Simulation summary

amorphous In-Zn oxide (In:Zn = 1:2), Zn atom (bonded to 4 O; 3.87 Å from the defect) at interstitial H (charge -1; as H on metal; nearest metals Zn at 1.7 Å, Zn at 1.7 Å, Zn at 2.6 Å, Zn at 2.7 Å and Zn at 2.9 Å) / DFT (r2SCAN) (remark: not checked against measurements; a learned potential made the glass; usually not the lowest form at this charge; includes a lasting rearrangement of the glass; without the cell's charged background, about 0.2 eV higher per unit of positive charge; with the core hole its sign may differ) / initial-state Zn 1s core-level binding energy shift relative to the Zn average in the defect-free film -0.08 eV / initial-state Zn 1s core-level binding energy shift relative to the same atom in the defect-free structure -0.01 eV